Within r²SCAN+rVV10, a substitutional Si impurity at the O site (next to 2 Mo and 2 Ni) in hexagonal Ni₂Mo₃O₈ (space group P6₃mc, hexagonal) (on 1 of 16 sublattice sites) is found to have a total magnetization of the cell of 8 μB and a maximum spin magnetic moment on a single atom of 1.681 μB.
Within MS0, a neutral S vacancy (site 2 of 3) in Hf2Zr2S3Se5 (space group P1) (48-atom cell) (remark: doubtful: the moment doesn't fit the electron count, so bands are partly filled on this k-mesh) is found to have a total magnetization of the cell of 1.025 μB and a maximum spin magnetic moment on a single atom of 0.264 μB.
A neutral F monovacancy (site 2 of 6) in triclinic Ag₃SbF₁₂ (space group P1̄, triclinic) (32-atom host supercell) was studied in r2SCAN (remark: doubtful), where its total magnetization of the cell equals 1 μB.
A substitutional Br impurity at the S site (next to 1 Pb, 3 Rb and 2 Th) in monoclinic Rb₂ThPbS₄ (space group P2/m, monoclinic) (6.25% Br substitution) was studied in PBEsol (remark: doubtful: the moment doesn't fit the electron count, so bands are partly filled on this k-mesh), where its total magnetization of the cell equals 0.667 μB and its maximum spin magnetic moment on a single atom equals 0.053 μB.
Within r²SCAN+D3(BJ), a neutral interstitial H atom in orthorhombic CsNaC₂ (space group Pbcm, orthorhombic) (32-atom host supercell) is found to have a total magnetization of the cell of 1 μB and a maximum spin magnetic moment on a single atom of 0.069 μB.
Within LDA, a substitutional Re impurity at the Cu site in cubic copper(I) tetracyanoborate (CuBC₄N₄) (space group P4̄3m, cubic) (on 1 of 4 sublattice sites) is found to have a total magnetization of the cell of 2 μB and a maximum spin magnetic moment on a single atom of 0.948 μB.
A neutral Se monovacancy in tetragonal uranium oxide selenide (UOSe) (space group P4/nmm, tetragonal) (24-atom host supercell) was studied in r2SCAN, where its total magnetization of the cell equals 18 μB and its maximum spin magnetic moment on a single atom equals 2.250 μB.
Within PBEsol, a substitutional Mn impurity at the Ru site in monoclinic OsRuP₄ (space group P2/m, monoclinic) (on 1 of 8 sublattice sites) is found to have a total magnetization of the cell of 1 μB and a maximum spin magnetic moment on a single atom of 0.987 μB.